Computed values

Crystal  Symmetry  Method  Heat of formation [eV atom⁻¹]
CsZnAlF6  Imma  r2SCAN  -3.34
double perovskite AlLiNa2H6  -  r2SCAN  -0.30
IrTeI  P3m1  r2SCAN+rVV10  -0.20
BaCuSF  P4/nmm  r2SCAN  -2.28
tetragonal BaMgO4  No. 141  r2SCAN  -1.65
monoclinic Mg3Tl2Te4  No. 6  r2SCAN+rVV10  -0.73
rhombohedral CdTl2As2Te5  No. 160  r2SCANh  -0.17
orthorhombic TiAlKO4  No. 33  r2SCAN  -3.04
hexagonal Zn4PdPr  No. 187  r2SCAN  -0.50
monoclinic In3Te4Cl  No. 8  r2SCAN+rVV10  -0.57
CaTeBrF  P21/m  r2SCAN+rVV10  -2.45
cubic Bi3Ba4  No. 220  r2SCAN+rVV10  -1.17
hexagonal ordered K0.5Na0.5H  No. 194  r2SCAN+rVV10  -0.27
cubic Ag2Na  No. 227  r2SCAN  -0.07
trigonal HgBiAgI6  No. 149  r2SCAN+rVV10  -0.39
orthorhombic BaSi2As2Te2  No. 66  r2SCAN  -0.57